Calculated properties

Q: What does r2SCAN give for Nb8PdGe2Sb4 [I-42m]?
A: The mean Bader basin volume (Nb) is 16.1 Å³, the mean Bader basin volume (Pd) is 20.2 Å³, the mean Bader basin volume (Ge) is 16.7 Å³ and the mean Bader basin volume (Sb) is 24.3 Å³.

Q: What does r2SCAN give for MnPt₁₂Al₃ [P4/mmm]?
A: The mean Bader basin volume (Mn) is 9.6 Å³, the mean Bader basin volume (Pt) is 17.6 Å³ and the mean Bader basin volume (Al) is 5.1 Å³.

Task: estimate the r2SCAN+rVV10 result for CsCuScCl₅ [C2/c].
Answer: mean Bader basin volume (Cs) 36.3 Å³, mean Bader basin volume (Cu) 15.3 Å³, mean Bader basin volume (Sc) 9.8 Å³ and mean Bader basin volume (Cl) 31.1 Å³

Q: What does r2SCAN give for BaGe₂P₂ [P4₂mc]?
A: The mean Bader basin volume (Ba) is 27.2 Å³, the mean Bader basin volume (Ge) is 20.1 Å³ and the mean Bader basin volume (P) is 28.9 Å³.